We ran r2SCAN meta-GGA on La4Mg3Ir2 in P2/m and found that its ε_2^inter(0.5 eV) is 83, its ε_2^inter(0.75 eV) is 52, its ε_2^inter(1 eV) is 36, its ε_2^inter(1.25 eV) is 25, its ε_2^inter(1.5 eV) is 19 and its ε_2^inter(2 eV) is 18.